| formula | theory | remark | result |
|---|---|---|---|
| F-43m ZnSe(110) on Ia-3 La2O3(110) | r2SCAN+rVV10 | - | W_sep 1.21 J/m^2; shortest nearest-neighbor distance across the interface 1.93 Å; interface dipole potential 2.82 eV |
| zircon-type ZrSiO4(100) with a cubic Li2S(111) overlayer | r2SCAN+rVV10 | - | W_sep 0.538 J/m^2; shortest nearest-neighbor distance across the interface 1.97 Å; interface dipole potential -1.50 eV |
| TiO2(110) [P42/mnm] with a tetragonal InGaSb2(100) [zincblende (110)] overlayer | r2SCAN+rVV10 | - | W_sep 0.722 J/m^2; shortest nearest-neighbor distance across the interface 2.26 Å; interface dipole potential -0.435 eV |
| tetragonal FePt(100) with a TiSi2(010) [Cmcm] overlayer | r2SCAN+rVV10 | - | W_sep 5.02 J/m^2; shortest nearest-neighbor distance across the interface 2.34 Å; contact potential difference -1.11 eV |
| fcc Cu(111) with a tetragonal SrNb4O6(001) overlayer, lattice match 2 | r2SCAN+rVV10 | - | W_sep 1.45 J/m^2; shortest nearest-neighbor distance across the interface 3.00 Å; contact potential difference -2.71 eV |
| tetragonal MoO2(101) with a face-centered cubic Pd(111) overlayer | r2SCAN+rVV10 | - | W_sep 2.55 J/m^2; shortest nearest-neighbor distance across the interface 2.11 Å |
| tetragonal MoO2(100) with a rhombohedral MoB2(10-14) overlayer | r2SCAN+rVV10 | - | W_sep 1.87 J/m^2; shortest nearest-neighbor distance across the interface 1.46 Å; contact potential difference -1.38 eV |
| Fd-3m YRh2(110) on Fm-3m TiN(100) | r2SCAN+rVV10 | - | W_sep 2.42 J/m^2; shortest nearest-neighbor distance across the interface 2.07 Å; contact potential difference 1.36 eV |
| Pnma NiSi(111) on F-43m InAs(100) | r2SCAN+rVV10 | this method failed a lab check: work of separation | W_sep 2.02 J/m^2 |
| Ni(001) on CaSnO3(001) (orthorhombic perovskite structure) | r2SCAN+rVV10 | this method failed a lab check: a work of adhesion's change between two substrates | W_sep 2.18 J/m^2; effective work of adhesion min(W_sep, 2γ_metal) 2.18 J/m^2; wetting angle θ 105 deg |
| P4/mmm FePt(100) on Im-3m W(110) | r2SCAN+rVV10 | - | W_sep 4.83 J/m^2; shortest nearest-neighbor distance across the interface 2.59 Å; contact potential difference -0.344 eV |
| cubic Mg2Si(110) with a cubic CdTe(110) overlayer | r2SCAN+rVV10 | - | W_sep 1.26 J/m^2; shortest nearest-neighbor distance across the interface 2.59 Å; interface dipole potential 0.311 eV |
| Pa-3 PtAs2(110) on Pm-3m BaSnO3(110), fit 2 | r2SCAN+rVV10 | - | W_sep 1.46 J/m^2; shortest nearest-neighbor distance across the interface 2.12 Å; interface dipole potential 0.310 eV |
| CuPd(110)/fluorite-type PbF2(111) interface | r2SCAN+rVV10 | this method failed a lab check: a work of adhesion's change between two substrates | W_sep 0.810 J/m^2; effective work of adhesion min(W_sep, 2γ_metal) 0.811 J/m^2; wetting angle θ 126 deg |
| fcc Cu(110) with a cubic ZrC(100) overlayer, lattice match 3 | r2SCAN+rVV10 | - | W_sep 2.41 J/m^2; shortest nearest-neighbor distance across the interface 1.87 Å; contact potential difference -0.657 eV |
| orthorhombic Ag3Sn(100) with a rhombohedral Pt2Te3(0001) overlayer | r2SCAN+rVV10 | - | W_sep 0.747 J/m^2; shortest nearest-neighbor distance across the interface 2.83 Å; contact potential difference 0.102 eV |